Calculated properties

C19H14N2 [P-1] was studied in r2SCAN+rVV10, where its hydrostatic pressure coefficient of the energy gap equals -133 meV/GPa, its computed V(dE_g/dV) equals 1.53 eV, its computed change in the smallest direct energy gap per unit volumetric strain equals 1.57 eV and its bulk modulus −V(∂P/∂V) equals 11.5 GPa.
Within r2SCAN+U, Li3Mg2MoO6 [C2/m] is found to have an energy separation to the next valence band of the same spin of 1.55 eV.